[r²SCAN+rVV10] Se vacancy with added 2 H near the interface of amorphous HfO2 on monolayer WSe2, at a depth of 1.6 Å in single-layer WSe2 from interface 1 (remark: one site in one model; shallow levels aren't counted): stable defect charge at E_F = E_V of 1L-WSe2 = 2 e, charge state with the lowest formation energy for E_F at the CBM of ML WSe2 = -2 e
[HSE06+D3(BJ)] Se vacancy near the interface of h-BN on monolayer WSe2, monolayer WSe2 side of interface 2, 1.6 Å in, site with 3 W neighbours (remark: one site in one model; shallow levels aren't counted): stable defect charge at E_F = E_V of 1L-WSe2 = 0.00 e, charge state with the lowest formation energy for E_F at the CBM of ML WSe2 = -1 e